First-principles data

Within r2SCAN+rVV10, Al(NMe2)3 adsorbed on bare CoSi2(111), ending in a Si-Co-Si trilayer (coverage 0.91 per nm², intact) is found to have a shortest adsorbate–surface Al–Co distance of 2.42 Å, a shortest adsorbate–surface N–Si distance of 1.91 Å, a maximum change in Al–N bond length upon adsorption of 0.237 Å, a maximum change in C–N bond length upon adsorption of 0.042 Å and a maximum change in C–H bond length upon adsorption of -0.013 Å.